First-principles data

HSE06-D3(BJ)//r2SCAN+rVV10 with a ωB97M-V cluster correction predicts that the reaction Cl* + H* → HCl(g) (recombinative desorption) at two bonded surface atoms (Si-Cl and Ge-H) on otherwise H-covered Si(110) (1.25 nm² cell) (remark: not checked against measurements) has a ΔE$_{rxn}$ (separated products) of 2.75 eV, a reaction energy, final state = products on the surface before desorption of 2.42 eV and a desorption energy of the gas-phase product of 0.33 eV.
RPBE//r2SCAN+rVV10 gives the etch step (*Ge)2(*GeH)SiH + H(g) → (*Ge)2SiH2 + *GeH• (H• breaking the Si-Ge dimer bond, from the Si side; Ge in place of three of the site's Si neighbours) on Si(100)-(2×1) passivated with one H per dimer atom (two per dimer) (1.18 nm² cell) (remark: not checked against measurements) a product energy with respect to the separated reactants of -1.26 eV.
r2SCAN+rVV10//rev-vdW-DF2 predicts that CH$_3$NH$_2$* dissociation to CH$_2$NH$_2$* + H* over the hexagonal MoSi$_2$(10$\bar{1}$1) surface with Si termination (remark: not checked against measurements; the surface itself rearranges) has a surface reaction energy ΔE, each adsorbate in its own cell of -0.06 eV.
optB88-vdW//rev-vdW-DF2 gives the reaction CoH(PF2)(PF3)* → Co(PF2)(PF3)* + H* on Al/Co-terminated CoAl(110) (remark: this method puts whole depositions too far uphill) a surface reaction energy ΔE, each adsorbate in its own cell of 0.01 eV.
rev-vdW-DF2//r2SCAN+rVV10 predicts that the reaction Ta(NMe2)5 → Ta(NMe2)4* + NMe2* (Ta(NMe2)5 = pentakis(dimethylamido)tantalum) at a full inhibitor layer of (dimethylamino)trimethylsilane (bound by SiMe3(NMe2) → SiC5H14N* + ½ H2; 2.0 per nm²) on clean W(110) surface (1.48 nm² cell) (remark: not checked against measurements; a product has no bond to the surface, and might desorb; the inhibitors move aside, over an unknown barrier) has an adsorbed-product state energy with respect to the isolated reactants of 0.78 eV.
RPBE//rev-vdW-DF2 predicts that the reaction RuO(Cp)* → Ru(Cp)* + O* on Ru(0001) (remark: this method puts whole depositions too far uphill) has a surface reaction energy ΔE, each adsorbate in its own cell of -0.65 eV.
HSE06-D3(BJ)//r2SCAN+rVV10 predicts that the reaction O-H* + HfCp(NMe2)3 → O-Hf(C5H5)(NMe2)2* + HNMe2 (HfCp(NMe2)3 = (cyclopentadienyl)tris(dimethylamido)hafnium) at a full inhibitor layer of butyl(dimethylamino)dimethylsilane (bound by SiMe2(nBu)(NMe2) + H* → SiC6H15* + C2H7N; 2.1 per nm²) on a-SiO$_2$ slab with 4.1 surface OH per nm² (1.45 nm² cell) (remark: not checked against measurements; one patch of a glass that a learned potential made; the separated products may be too high; the slab has a lower form) has an overall reaction energy, separated reactants to separated products of -0.74 eV.
rev-vdW-DF2 gives the reaction CCCCC* → CCC* + C2* on Si-terminated MnP-type RhSi(011) (axes b < a < c) (remark: not checked against measurements) a surface reaction energy ΔE, each adsorbate in its own cell of 0.78 eV.
optB88-vdW//rev-vdW-DF2 gives the reaction TiF4* + AlCl3* → AlCl3F* + TiF3* on Al-terminated Al3Ti(110) (remark: this method puts whole depositions too far uphill) a surface reaction energy ΔE, each adsorbate in its own cell of 0.88 eV.
RPBE//rev-vdW-DF2 gives MoO(OH)F$_2$(a) → MoO$_2$F$_2$(a) + H(a) on the Mo(110) facet (remark: this method puts whole depositions too far uphill) a surface reaction energy ΔE, each adsorbate in its own cell of -0.97 eV.
rev-vdW-DF2 predicts that the decomposition of surface-bound Cu(CH$_3$C(O)CHC(CH$_2$)O)(acac) to adsorbed copper mono(acetylacetonate) and adsorbed CH$_3$C(O)CHC(CH$_2$)O on the copper (111) surface (acac: acetylacetonate) (remark: this method puts whole depositions too far uphill) has a surface reaction energy ΔE, each adsorbate in its own cell of 0.23 eV.
optB88-vdW//rev-vdW-DF2 predicts that the reaction Al(CH3CH(CH2)CH3)2(Cp)* → Al(CH3CH(CH2)CH3)(Cp)* + CH3CH(CH2)CH3* on Al/Rh-terminated RhAl(110) (remark: this method puts whole depositions too far uphill) has a surface reaction energy ΔE, each adsorbate in its own cell of -0.16 eV.
optB88-vdW//rev-vdW-DF2 gives CH$_3$NC(CH$_3$)(O)NCH$_3$* decomposition to Me-amd* and O* over Ir(111) (Me-amd: N,N'-dimethylacetamidinate) (remark: not checked against measurements) a surface reaction energy ΔE, each adsorbate in its own cell of -0.93 eV.
rev-vdW-DF2 gives the decomposition SiF$_2$N(CH$_3$)$_2$* → SiFN(CH$_3$)$_2$* + F* over Ni-terminated δ-Ni$_2$Si(100), indexed with b < a < c (remark: not checked against measurements) a surface reaction energy ΔE, each adsorbate in its own cell of 0.67 eV.
ωB97M-V//r2SCAN+rVV10 predicts that the reaction O-H* + SiMe2(nBu)(NMe2) → O-SiMe2(nBu)* + HNMe2 (SiMe2(nBu)(NMe2) = butyl(dimethylamino)dimethylsilane) on amorphous Al2O3 with 7.2 OH per nm² (2.22 nm² cell) (remark: not checked against measurements; one patch of a glass that a learned potential made; the slab has a lower form) has an adsorbed-product state energy with respect to the isolated reactants of -1.66 eV, an overall reaction energy, separated reactants to separated products of -1.24 eV and an E$_{des}$ of the gaseous product of 0.42 eV.
ωB97M-V//r2SCAN+rVV10 with a CCSD(T) cluster correction predicts that the reaction N-H* + SiMe3(NMe2) → N-SiMe3* + HNMe2 (SiMe3(NMe2) = (dimethylamino)trimethylsilane) on β-Si$_3$N$_4$(0001) surface terminated with 6.0 Si-H and 6.0 NH groups per nm² (1.50 nm² cell) (remark: not checked against measurements) has an adsorbed-product state energy with respect to the isolated reactants of -0.20 eV, an overall reaction energy, separated reactants to separated products of 0.15 eV and an E$_{des}$ of the gaseous product of 0.36 eV.
ωB97M-V//r2SCAN+rVV10 gives the reaction WCl5 → WCl4* + Cl* on a-HfO$_2$ slab with 6.7 surface OH per nm² (1.19 nm² cell) (remark: not checked against measurements; one patch of a glass that a learned potential made; other bonds change too) an adsorbed-product state energy with respect to the isolated reactants of -3.77 eV.
rev-vdW-DF2//r2SCAN+rVV10 gives the reaction benzotriazole → C6H4N3* + H* (by N-H scission, with the H going to the surface's N) on clean TiN(100) (1.16 nm² cell) (remark: not checked against measurements) an adsorbed-product state energy with respect to the isolated reactants of -1.34 eV.
rev-vdW-DF2 predicts that CH$_3$CHCH(a) → CH$_3$CCH(a) + H(a) on the Rh(211) facet (remark: not checked against measurements) has a surface reaction energy ΔE, each adsorbate in its own cell of -0.52 eV.
rev-vdW-DF2//r2SCAN+rVV10 predicts that the reaction AsH3(g) → AsH2* + H* (dissociative adsorption; AsH2 goes to the Ga atom and H to the Ge atom) at the two atoms of one dimer (bare Ge and bare Ga) on clean Ge(001)-(2×1) surface (2.56 nm² cell) (remark: not checked against measurements) has an E$_{rxn}$ (product vs. separated reactants) of -1.01 eV.
r2SCAN+rVV10//rev-vdW-DF2 gives the reaction ZrCl3* → ZrCl2* + Cl* on Si-terminated ZrSi2(021) (axes c < a < b) (remark: this method puts whole depositions too far uphill) a surface reaction energy ΔE, each adsorbate in its own cell of -0.05 eV.
r2SCAN+rVV10 predicts that the ligand transfer F* + SiHCl(CH3)2 → Cl* + SiHF(CH3)2, which hands Cl to a top Zr atom (originally bonded to 5 F and 3 O) on m-ZrO$_2$($\bar{1}$11) fluorinated to 18.0 F per nm² (1.33 nm² cell) (remark: not checked against measurements; the ligand ends on another atom; the starting site has a lower form; the surface is metastable, as it has a lower form) has an overall reaction energy, separated reactants to separated products of 0.03 eV.
rev-vdW-DF2 predicts that CH$_2$OH(ads) → CHOH(ads) + H(ads) on Al-terminated θ-phase CuAl$_2$(001) (remark: not checked against measurements) has a surface reaction energy ΔE, each adsorbate in its own cell of 0.03 eV.
rev-vdW-DF2 predicts that the splitting of surface-bound HCl into adsorbed chlorine and hydrogen atoms on Co/Si-terminated CoSi$_2$(110) (remark: not checked against measurements) has a surface reaction energy ΔE, each adsorbate in its own cell of -1.09 eV.
rev-vdW-DF2 gives the reaction CpH* → (Cp)* + H* on Hf/N-terminated HfN(100) (remark: not checked against measurements; the program warned about an electronic state) a surface reaction energy ΔE, each adsorbate in its own cell of -0.61 eV.